DFT results

According to HSE06, AgGa5Te8 (P-42m) has a computed smallest direct gap of 1.08 eV.